Simulation summary

tetragonal Ba2SeH2 in I4/mmm, tetragonal, uniaxial [100] strain of +1.6% by r²SCAN => electron effective mass 0.49 m0
Sn2MnTe2F2 in P-4m2 by HSE06 => electron effective mass 0.29 m0
monoclinic PbGe3O8 in C2/m, monoclinic by mBJ => electron effective mass 0.25 m0
monoclinic sodium octafluorotantalate in C2/c, monoclinic by PBEsol (remark: doubtful) => electron effective mass 6.81 m0
orthorhombic Al2B4N3As3 in Amm2, orthorhombic, keeping the Ga2B4N3As3 lattice by rVV10 (remark: doubtful) => electron effective mass 0.45 m0
trigonal HgInTeI in P3m1, trigonal, (0001) plane strained biaxially by +0.8% by LDA => electron effective mass 0.12 m0
monoclinic InGeS3 in C2/m, monoclinic, under 1.5 GPa by rev-vdW-DF2 => electron effective mass 0.29 m0
monoclinic Li2CuBiS4 in Pc, monoclinic by r²SCAN (remark: doubtful: the gap is so narrow that the bands may be inverted) => electron effective mass 0.18 m0
Cd2Zn4S5Te in P3, -4.5% biaxial strain in the (0001) plane by PBEsol => electron effective mass 0.14 m0
monoclinic Cs2SrZn2S4 in C2/m, monoclinic by vdW-DF2 => electron effective mass 0.27 m0
monoclinic C5FeSe5 in C2/c, monoclinic, (100) plane strained biaxially by +1% by rVV10 => electron effective mass 3.15 m0
PbMg2Se2Te in Immm, +2.25% uniaxial strain along [001] by HSE06 => electron effective mass 0.30 m0